Simulation summary

| compound | space group | functional | result |
|---|---|---|---|
| Ca2Sn2Se5 | Cmc2_1, no. 36 | r²SCAN+rVV10 | energy above hull (E_hull) 96 meV per atom; atomisation energy per atom 3.96 eV/atom; density 4.85 g/cc; ΔHf (incl. SOC) -1.193 eV/atom |
| Na5Ca2Fe3(PO4)6 | P1, no. 1 | r²SCAN+U | theoretical electronic band gap 2.67 eV |
| Cu15AuZn4 | P4/mmm, no. 123 | r²SCAN | per-atom electron population of the occupied Cu(3d) states 9.8; centre of gravity of the occupied Cu 3d states with respect to the Fermi energy -3.14 eV; per-atom electron population of the occupied Au(5d) states 9.7; centre of gravity of the occupied Au 5d states with respect to the Fermi energy -5.26 eV; per-atom electron population of the occupied Zn(3d) states 10; centre of gravity of the occupied Zn 3d states with respect to the Fermi energy -7.73 eV |
| CaScGaS4 | Imma, no. 74 | r²SCAN + spin-orbit coupling | spin splitting of the valence band 0.00 meV; valence-band spin-splitting constant 0.00 eV Å; CB spin splitting 0.00 meV; spin-splitting strength α in the conduction band 0.00 eV Å |